{"compound": "Hg2Zn3S5", "space_group": "Imm2", "method": "GGA-PBEsol", "me* [m₀]": 0.09}
{"compound": "Zr2TaGe6", "space_group": "C222", "method": "r²SCAN", "ρ [g/cm³]": 8.522, "average nearest-neighbor distance [Å]": 2.715, "a [Å]": 5.066, "b lattice parameter [Å]": 8.833, "unit-cell edge length c [Å]": 6.960, "average distance between Zr and its 10 nearest neighbours [Å]": 2.869}
{"compound": "Al4TeSe2S", "space_group": "P3m1", "system": "iodine-for-sulfur substitution, 1 in 4", "method": "SevenNet-0+D3(BJ) (machine-learned potential)", "remark": "doubtful: the cell, or its vacuum, may be too small for this result", "substitution energy E_sub [eV]": 0.4}
{"compound": "Ca2YO3", "space_group": "C2/m", "method": "HISS", "DOS within ~0.4 eV of EF [states/eV per atom]": 0.163}
{"compound": "TiMo4", "space_group": "R-3m", "system": "scandium-for-titanium substitution, 1 in 7", "method": "r²SCAN", "DOS within ~0.4 eV of EF [states/eV per atom]": 0.587}
{"compound": "Ru2PtNiAl4", "space_group": "P4/mmm", "system": "copper-for-nickel substitution, 1 in 4", "method": "PET-OMat-S (machine-learned potential)", "substitution energy E_sub [eV]": 0.6}
{"compound": "Zr3TiS8", "space_group": "R-3m", "system": "nanosheet, 3 layers", "method": "HSE06+D3", "cleavage energy [J m-2]": 0.2}
{"compound": "Sc3RhNi2", "space_group": "P4/mmm", "method": "GGA-PBEsol", "formation energy per atom [eV atom⁻¹]": -0.7}
{"compound": "Zr6V5BiC2", "space_group": "Cm", "system": "close pair", "method": "r²SCAN", "remark": "doubtful: the reference from which the result counts may be unsound", "pair association energy (negative favors association) [eV]": 0.021}
{"compound": "SrNiCuSi (11-20) surface", "space_group": "R3m", "system": "6.1 Å film", "method": "HSE", "remark": "doubtful: it includes the strain energy of another functional's geometry", "surface energy σ [J m-2]": 1.2}
{"compound": "Pt5Pd3 (110) surface", "space_group": "P4/mmm", "system": "7.8 Å film", "method": "r²SCAN", "vacuum work function [eV]": 5.4}
{"compound": "HfTeSe4", "space_group": "P2/m", "system": "nanosheet, 2 layers", "method": "r²SCAN+D3(BJ)", "average nearest-neighbor distance [Å]": 2.697, "z_max − z_min of the atomic positions [Å]": 9.370, "average spacing between adjacent layers [Å]": 6.178}
{"compound": "ScSbSe", "space_group": "P4/nmm", "method": "r²SCAN", "mean atomic volume [Å³/atom]": 23}
{"compound": "Nb2Te3 (010) surface", "space_group": "C2/m", "system": "7.3 Å film", "method": "HSE", "DOS within ~0.2 eV of EF [states/eV per atom]": 0.292}
{"compound": "ZrInSb2", "space_group": "Amm2", "method": "r²SCAN+D3(BJ)-ATM+SOC", "DOS within ~0.4 eV of EF [states/eV per atom]": 0.331}
{"compound": "Pt2ZnGe2 (11-20) surface", "space_group": "P-3m1", "system": "8.6 Å film", "method": "LDA", "calculated E_gap [eV]": 0.0}
{"compound": "X1-La2SiO5", "system": "niobium-for-silicon substitution, 1 in 4", "method": "vdW-DF", "remark": "doubtful: it includes the strain energy of another functional's geometry", "substitution energy E_sub [eV]": 1.7}
{"compound": "PtPd2Cu (001) surface", "space_group": "Cmcm", "system": "5.7 Å film", "method": "GGA-PBEsol", "vacuum work function [eV]": 5.4}
{"compound": "Hf2Ti6C5", "space_group": "Cm", "system": "neutral carbon vacancy defect (site 1 of 4), 26-atom cell, from the pure elements", "method": "LDA", "remark": "doubtful: it includes the strain energy of another functional's geometry", "defect formation energy [eV]": 3.3}
{"compound": "Ag3Cu2Al3", "space_group": "P3m1", "system": "neutral aluminum-on-copper antisite (next to 3 Al and 9 Cu), 32-atom cell, from the pure elements", "method": "LDA", "remark": "doubtful: it includes the strain energy of another functional's geometry", "defect formation energy [eV]": -0.5}
{"compound": "Cs2BaThS4", "space_group": "P2/m", "system": "arsenic-for-sulfur substitution (next to 1 Th), 25% As", "method": "LDA", "remark": "doubtful", "total spin magnetic moment of the cell [μB]": 0.335, "highest spin magnetic moment among all atomic sites [μB]": 0.169}
{"compound": "AuAlClBr3", "space_group": "P1", "method": "LDA", "mean atomic volume [Å³/atom]": 27}
{"compound": "Rb4KI5", "space_group": "Immm", "system": "neutral iodine vacancy defect (site 3 of 3), 30-atom cell, from the pure elements", "method": "r²SCAN", "defect formation energy [eV]": 4.0}
{"compound": "Cs2PdTeO6 (11-20) surface", "space_group": "P-3m1", "system": "12.8 Å film", "method": "HSE", "calculated Eg (direct) [eV]": 3.547}